First-principles data

Crystal	System	Method	Remark	Result
gaseous ClOF	name: fluorooxochlorine	ωB97M-V without VV10//ωB97X-D3(BJ)	-	dipole moment 2.00 D
the aqueous cleavage of the Si-H bond of SiH(SiH3)2-H (a cluster model of silicon) by HF with H3O⁺	3 further explicit waters, etchant at 1 mol/L, its parts already together, direct path with no adduct	r2SCAN-D4/SMD//B3LYP-D4	this method missed its lab check	Gibbs energy of the reactant complex relative to the separated reactants (25 °C) 31.4 kJ/mol; Gibbs energy of the transition state relative to the separated reactants (Si-F forms, Si-H breaks and 3 H transfers, 25 °C) 91.4 kJ/mol; Gibbs energy of the product complex relative to the separated reactants (25 °C) -22.9 kJ/mol
free-standing pristine h-BN monolayer with one Na adatom	at the saddle point for penetration through the sheet	r2SCAN+rVV10	-	distance from the sheet's mid-plane 0.02 Å; Bader charge of Na 0.83 e; Hirshfeld moment of Na 0.04 μB; net spin moment 1 μB; shortest Na-N distance 1.95 Å; shortest Na-B distance 2.06 Å
germanium (100)-(2×1) whose dimers each hold one OH and one hydrogen, with all OH on the same side of the row	etch step (*Ge)2(*GeH)Ge(OH) + HF(g) + H2O(g) → (*Ge)2(*GeH)GeF + H2O(g) + H2O(g) (HF replacing OH, with H2O as the proton's relay), at a site where one Ge atom starts bonded to O at 1.80, Ge at 2.44, Ge at 2.45, Ge at 2.51 Å, 1.28 nm² cell	r2SCAN+rVV10	-	zero-point correction to the activation barrier (from the adsorbed state) -0.03 eV; zero-point correction to the transition-state energy (relative to the separated reactants) 0.17 eV; zero-point correction to the co-adsorption energy of both molecules before reaction 0.20 eV; zero-point correction to the reaction energy (from the separated reactants to the separated products) 0.02 eV